Calculated properties

Calculations on an O dangling bond (backed by one Si) near the interface of SiO2 on Si(001) (a-SiO2 side of interface 1, d = 4.0 Å) with TASK (remark: one site in one model; shallow levels aren't counted; a metastable neutral radical may be missing) yield a stable defect charge state q from VBM to CBM of Si of -1 e.